Computed values

transition-state theory on HSE06-D3(BJ)//r2SCAN+rVV10 gives (dimethylamino)trimethylsilane adsorbed on amorphous SiO2 functionalized with 4.1 Si-CH3 groups per square nanometer (1.45 nm² periodic slab model) (remark: not checked against measurements; one patch of a glass that a learned potential made; the slab may have a lower form) an Arrhenius activation energy E_a,des for desorption of the intact molecule, T = 250 °C of 0.61 eV, a base-10 logarithm of the rate constant for desorption of the intact molecule in s⁻¹ at 150 °C of 9.9, a base-10 logarithm of the rate constant for desorption of the intact molecule in s⁻¹ at 250 °C of 11.3, a base-10 logarithm of the rate constant for desorption of the intact molecule in s⁻¹ at 350 °C of 12.3 and a base-10 logarithm of the rate constant for desorption of the intact molecule in s⁻¹ at 450 °C of 12.9.
transition-state theory on optB88-vdW//r2SCAN+rVV10 predicts that bis(cyclopentadienyl)dihydridomolybdenum adsorbed on a full inhibitor layer of acetylacetone (enol) (bound by Hacac + OH* → C5H7O2* + H2O; 3.6 per nm²) on amorphous Al2O3 with 7.2 OH/nm² (1.11 nm² periodic slab model) (remark: not checked against measurements; one patch of a glass that a learned potential made; the slab has a lower form; with estimated vibrations) has an Arrhenius activation energy E_a,des for desorption of the intact molecule, T = 250 °C of 0.69 eV, a base-10 logarithm of the rate constant for desorption of the intact molecule in s⁻¹ at 150 °C of 8.8, a base-10 logarithm of the rate constant for desorption of the intact molecule in s⁻¹ at 250 °C of 10.4 and a base-10 logarithm of the rate constant for desorption of the intact molecule in s⁻¹ at 350 °C of 11.4.
transition-state theory on r2SCAN+rVV10 gives MoCl5 adsorbed on a full inhibitor layer of butyl(dimethylamino)dimethylsilane (bound by SiMe2(nBu)(NMe2) → SiC8H20N* + ½ H2; 2.0 per nm²), less one molecule per cell, on clean tungsten (110) surface (1.48 nm² periodic slab model) (remark: not checked against measurements; with estimated vibrations) an Arrhenius activation energy E_a,des for desorption of the intact molecule, T = 400 °C of 6.63 eV, a log10 of the prefactor of molecular desorption in s⁻¹ at 400 °C of 18.7, a base-10 logarithm of the rate constant for desorption of the intact molecule in s⁻¹ at 250 °C of -45.2, a base-10 logarithm of the rate constant for desorption of the intact molecule in s⁻¹ at 400 °C of -30.9 and a base-10 logarithm of the rate constant for desorption of the intact molecule in s⁻¹ at 550 °C of -21.9.
transition-state theory on rev-vdW-DF2//r2SCAN+rVV10 gives RuO4 adsorbed on a full inhibitor layer of methanesulfonic acid (bound by MeSO3H + NH2* → CH3SO3* + NH3; 3.4 per nm²) on a-Si3N4 with 4.3 NH2/nm² and 4.3 NH/nm² (1.16 nm² periodic slab model) (remark: not checked against measurements; one patch of a glass that a learned potential made; the slab has a lower form; with estimated vibrations) an Arrhenius activation energy E_a,des for desorption of the intact molecule, T = 250 °C of 0.32 eV, a base-10 logarithm of the rate constant for desorption of the intact molecule in s⁻¹ at 150 °C of 11.6, a base-10 logarithm of the rate constant for desorption of the intact molecule in s⁻¹ at 250 °C of 12.4 and a base-10 logarithm of the rate constant for desorption of the intact molecule in s⁻¹ at 350 °C of 12.8.
transition-state theory on optB88-vdW//r2SCAN+rVV10 gives bis(ethylcyclopentadienyl)ruthenium adsorbed on a full inhibitor layer of butylamine (bound by BuNH2 → C4H10N* + ½ H2; 2.5 per nm²) on clean ruthenium (0001) surface (1.57 nm² periodic slab model) (remark: not checked against measurements; with estimated vibrations) an Arrhenius activation energy E_a,des for desorption of the intact molecule, T = 250 °C of 0.93 eV, a base-10 logarithm of the rate constant for desorption of the intact molecule in s⁻¹ at 150 °C of 7.2, a base-10 logarithm of the rate constant for desorption of the intact molecule in s⁻¹ at 250 °C of 9.3 and a base-10 logarithm of the rate constant for desorption of the intact molecule in s⁻¹ at 350 °C of 10.7.
transition-state theory on ωB97M-V//r2SCAN+rVV10 predicts that HfCl4 adsorbed on amorphous HfO2 with 6.7 OH/nm² (1.19 nm² periodic slab model) (remark: not checked against measurements; one patch of a glass that a learned potential made) has an Arrhenius activation energy E_a,des for desorption of the intact molecule, T = 250 °C of 2.89 eV, a base-10 logarithm of the rate constant for desorption of the intact molecule in s⁻¹ at 150 °C of -16.9, a base-10 logarithm of the rate constant for desorption of the intact molecule in s⁻¹ at 250 °C of -10.3, a base-10 logarithm of the rate constant for desorption of the intact molecule in s⁻¹ at 350 °C of -5.9 and a base-10 logarithm of the rate constant for desorption of the intact molecule in s⁻¹ at 450 °C of -2.7.
transition-state theory on optB88-vdW//r2SCAN+rVV10 predicts that acetic acid adsorbed on bare TiN(100) (1.16 nm² cell) (remark: not checked against measurements; its electronic state is in doubt) has an Arrhenius activation energy E_a,des for desorption of the intact molecule, T = 250 °C of 1.07 eV, a base-10 logarithm of the rate constant for desorption of the intact molecule in s⁻¹ at 150 °C of 4.4, a base-10 logarithm of the rate constant for desorption of the intact molecule in s⁻¹ at 250 °C of 6.8, a base-10 logarithm of the rate constant for desorption of the intact molecule in s⁻¹ at 350 °C of 8.5 and a base-10 logarithm of the rate constant for desorption of the intact molecule in s⁻¹ at 450 °C of 9.6.